Simulation summary

compound & space group & system & theory & remark & ²⁷Al C$_{Q}$ [MHz] \\
\hline
wurtzite AlN & P6$_{3}$mc & Zr$_{Al}$-O$_{N}$ associate, charge -1, spin 1/2, about Cs symmetry, nucleus: Al with 4 N at 1.87 to 1.89 Å, 2.95 Å from the atom with the most spin, mean of 2 alike & PBEsol on HSE06 geometries & the sign means little, as η is near 1 & 2.43 \\